| Crystal | Space group | Case | Theory | Remark | Result |
|---|---|---|---|---|---|
| InGaZnO<sub>4</sub> quenched into the amorphous state at 3 K ps⁻¹ | - | O atom (of a hydroxyl; neighbours Zn at 1.95 Å (which has 4 O), In at 2.17 Å (4 O); H at 0.984 Å; 0.98 Å from the defect) at interstitial H (charge -1; as a hydroxyl; nearest metals Ga at 2.5 Å, Zn at 2.5 Å, In at 2.6 Å, In at 2.6 Å and Zn at 3.3 Å) | DFT-r2SCAN | not checked against measurements; a learned potential made the glass; it may ionize in a larger cell; metals trap two of the electrons, and in HSE06 such forms are almost never as stable as charge +1; without the cell's charged background, about 0.2 eV higher per unit of positive charge; with the core hole its sign may differ | O 1s binding energy shift in the initial-state approximation, relative to the O mean in the pristine film -0.33 eV; initial-state oxygen 1s core-electron binding energy minus that of the same atom without the defect -0.19 eV |
| amorphous SiO<sub>2</sub> bearing 2.1 trimethylsiloxy groups and 2.1 OH groups per nm² | - | etch step (*O)3Si(OSi(CH3)3) + HCl(g) → (*O)2SiCl(OSi(CH3)3) + *OH (HCl breaking the Si-O back bond), at the silicon atom originally bound to oxygen at 1.59, 1.61, 1.65 and 1.65 Å, with the 1.65 Å bond being cleaved, 1.45 nm² slab model | r²SCAN+rVV10 | this method missed its lab check on barriers; one patch of a glass that a learned potential made; one site of one small amorphous model | E<sub>act</sub> (adsorbed reactants → TS) 1.54 eV; ΔE‡ measured from the separated reactants 1.17 eV; backward activation energy E<sub>a</sub>,b 2.15 eV |
| fluorinated wurtzite ZnO(0001) surface with 5.6 bridging F atoms per nm², following uptake of 1.8 HF molecules per nm² | - | in-plane supercell area: 1.08 nm2 | r²SCAN+rVV10 | a rebuilt layer, which a real surface needn't reach; the polar slab has an unscreened field | highest occupied energy level in the top half of the slab with respect to vacuum -6.31 eV; conduction band edge of the slab's upper half on the absolute (vacuum) scale -4.68 eV |
| monoclinic zirconia | - | Cl–O complex (Cl<sub>O</sub>–O<sub>i</sub>), ground-state structure at each charge state q | DFT-HSE06 | not checked against measurements | lowest principal value of the defect elastic dipole, q = +1, Fermi energy at the valence-band maximum (expansion positive) 3.3 eV; intermediate principal double-force moment of the defect (elastic dipole, positive = expansive), charge +1, Fermi level at the top of the valence band 8.8 eV; highest principal component of the elastic dipole tensor, P<sub>max</sub> (charge state +1, Fermi level at the valence band maximum, positive for expansion of the host) 23.0 eV |
| hydrogen-terminated silicon (100)-(2×1) with one hydrogen atom at each end of every dimer | - | band of the rock of CH3 bonded to Si (mixed with the antisymmetric Si-C stretch of CH3 bonded to Si; the 3rd highest in wavenumber of 3 such; 3 modes per cell) at the reacting site after the step Si-H* + SiMe3Cl → Si-SiMe3* + HCl, slab model with a cell area of 1.2 nm² | r²SCAN+rVV10 | the product may have lower forms | harmonic freq. (intensity-weighted avg.) 687 1/cm; harmonic wavenumber with deuterium substituted for hydrogen 537 1/cm |
| clean Mo(110) surface | - | reaction TaCl5 → TaCl4* + Cl* at a full inhibitor layer of (dimethylamino)trimethylsilane (bound by SiMe3(NMe2) → SiC5H14N* + ½ H2; 2.0 per nm²), 1.54 nm² slab cell, gas phase at 10 Pa | transition-state theory on optB88-vdW//r²SCAN+rVV10 | not checked against measurements; from a constrained structure, not a true saddle; the inhibitors move aside, over an unknown barrier; the top may be a constrained point on the way into the layer; with estimated vibrations | Arrhenius activation energy E<sub>a</sub> with the adsorbed state as initial state, T = 400 °C 0.49 eV; base-10 logarithm of the unimolecular rate constant from the adsorbed state in s⁻¹ at 400 °C 9.9; log10 of the rate constant of the reverse reaction in s⁻¹ at 400 °C -10.6; log10 of the reaction probability per surface collision at 400 °C -1.3 |
| aqueous SiH<sub>2</sub>(OH)-GeH<sub>3</sub> + OH⁻ reaction (Si–Ge cleavage, SiGe cluster model) | - | 3 extra explicit H2O, [etchant] = 1 M, associative pathway | LC-ωPBE-D3(BJ)/SMD//B3LYP-D4 | this method missed its lab check | ΔG(separated reactants → reactant complex) at 25 °C -11.6 kJ/mol; Gibbs free energy of the first transition state (Si-O bond formation) relative to the separated reactants at 25 °C 50.7 kJ/mol; G<sub>rel</sub> of the 1st intermediate (adduct, T = 25 °C, referenced to separated reactants) 17.6 kJ/mol; relative Gibbs energy ΔG of INT2 (bond cleaved, incoming group bound to the central atom, 25 °C, separated reactants as zero) -9.8 kJ/mol; free energy of the third activated complex (H transfer) relative to the sum of the individual reactant free energies at 25 °C -1.1 kJ/mol; ΔG<sub>PC</sub> relative to isolated reactants (T = 25 °C) -83.8 kJ/mol |
| Fe_5 on clean monoclinic HfO<sub>2</sub>(-111) | - | energetically preferred flat adsorption geometry | r²SCAN+rVV10 | the flat form isn't level | d<sub>min</sub>(Fe-Fe) in the cluster 2.24 Å; d<sub>min</sub> to surface O 1.94 Å; Σq_Bader over the cluster atoms 0.68 e; sum of the Hirshfeld spin moments of the cluster atoms 15.9 μB; E<sub>adh</sub> (vs. isolated cluster at its as-adsorbed geometry, positive if bound) 6.57 eV |
| w-aluminum nitride | - | Zr on the Al site (Zr<sub>Al</sub>), net magnetization 0 μB (q = +1), 1 μB (q = 0) | DD-r²SCAN | - | (+/0) charge transition level above the VBM 5.10 eV; (+/0) charge transition level below the CBM 1.55 eV |
| zinc-blende Ge<sub>0.5</sub>Si<sub>0.5</sub> | No. 216 | Ba on the Ge site (Ba<sub>Ge</sub>) | DFT-HSE06 | not converged with the cell's size | zero-phonon line for electron capture in charge state 0 0.60 eV; lattice reorganization energy λ (e⁻ capture, initial q = 0) 0.21 eV; ⟨ħω⟩ (e⁻ capture, initial q = 0) 21 meV; classical NMP barrier (e⁻ capture, initial charge state 0) 0.17 eV; peak emission energy E<sub>em</sub> for electron capture at charge 0 (if radiative) 0.38 eV; free-to-bound emission linewidth at 300 K (electron capture in charge state 0) 0.25 eV |
| amorphous Al<sub>2</sub>O<sub>3</sub> film surface carrying 7.2 fluorine atoms per nm² | - | reaction Al* + 3 F* + 3 H(Me2amd)(g) → Al vacancy + Al(Me2amd)3(g) + 3 HF(g) (Me2amd = N,N'-dimethylacetamidinate) at a top Al atom (originally bonded to 2 O and 2 F), in-plane supercell area: 1.11 nm2 | rev-vdW-DF2//r²SCAN+rVV10 | r2SCAN+rVV10 missed its lab check on which materials etch; one patch of a glass that a learned potential made; the surface is metastable, as it has a lower form | overall reaction energy per atom removed 3.69 eV |
| clean (001) surface of C54-type TiSi<sub>2</sub> | - | acetic acid adsorbed, 1.57 nm² periodic slab model | transition-state theory on r²SCAN+rVV10 | not checked against measurements; includes a rearrangement of the surface; the slab has a lower form | Arrhenius E<sub>des</sub> for intact molecular desorption at 250 °C 2.18 eV; log10 of the pre-exponential factor for molecular desorption in s⁻¹ at 250 °C 19.8; common logarithm of k<sub>des</sub> in s⁻¹ for the molecularly adsorbed species leaving intact at 150 °C -6.2; common logarithm of k<sub>des</sub> in s⁻¹ for the molecularly adsorbed species leaving intact at 250 °C -1.2; common logarithm of k<sub>des</sub> in s⁻¹ for the molecularly adsorbed species leaving intact at 350 °C 2.1; common logarithm of k<sub>des</sub> in s⁻¹ for the molecularly adsorbed species leaving intact at 450 °C 4.5 |
| cyclo-CCCH<sub>2</sub>CH<sub>2</sub>CHCHCH<sub>2</sub>CH adsorbed on Ru(0001) | - | - | r²SCAN+rVV10//rev-vdW-DF2 | the same calculation in rev-vdW-DF2 missed its lab check | reaction energy of formation from gaseous CH<sub>4</sub> and gaseous H<sub>2</sub> 7.12 eV |
| intergranular hydrogen diffusion along the Σ3(111)[1-10] symmetrical tilt boundary in fcc rhodium | - | - | RPBE | the same calculation in r2SCAN missed its lab check | relative energy of substitutional H, referenced to the most stable H state there 1.17 eV; relative energy of interstitial H, referenced to the most stable H state there 0.00 eV |
| rock-salt MgO Σ17 (334)[1-10] symmetric tilt grain boundary | - | - | DFT-r2SCAN | from thin grains and few k-points, so it can be tenths of an eV off | calculated bandgap 4.20 eV |
| the reaction CH3CH(CH3)OH* → CH3C(CH3)OH* + H* on Cu(111) | - | - | RPBE//rev-vdW-DF2 | the saddle is mainly another motion than the bond's breaking; the reactant is unbound in this method, so this means little | energy barrier for the surface reaction from the adsorbed initial state 1.42 eV |
| NiCp2 adsorbed on β-Si3N4(0001) with 6.0 NH2 and 6.0 NH per nm² | - | not dissociated, surface concentration 0.67E14 cm-2 | r²SCAN+rVV10 | - | min. nonbonded d(Ni···H), Ni in adsorbate, H in surface 3.18 Å; maximum change in Ni–C bond length upon adsorption 0.019 Å |
| AlN (wurtzite), La content 33.3% of cation sites | - | single-domain (0001) epitaxial film, +1% biaxial strain, alloy modeled by one Al<sub>32</sub>La<sub>16</sub>N<sub>48</sub> SQS | DFT-r2SCAN | not checked against measurements | elastic constant C<sub>11</sub> 189 GPa; elastic constant C<sub>12</sub> 104 GPa; elastic constant C<sub>13</sub> 98 GPa; elastic constant C<sub>33</sub> 229 GPa; elastic constant C<sub>44</sub> 47 GPa |